{"compound": "HfTa2Mn3", "space_group": "P4/mmm", "method": "r²SCAN", "magnetic moment per atom [μ_B/atom]": 0.1}
{"compound": "NiPt", "system": "(001) film, about 8 Å thick", "method": "PBEsol", "lattice constant a [Å]": 3.687, "unit-cell edge length b [Å]": 3.687, "average nearest-neighbour interatomic distance [Å]": 2.570, "out-of-plane distance between the outermost atoms [Å]": 5.660}
{"compound": "ScRu2P2 (100)", "space_group": "I4/mmm", "system": "7.9 Å slab", "method": "PET-OMat-S (machine-learned potential)", "surface formation energy [J/m2]": 1.9}
{"compound": "Mg2ZnO3 (100)", "space_group": "Cmc21", "system": "14.7 Å slab", "method": "PBEsol", "E_vac − E_CBM [eV]": 3.0}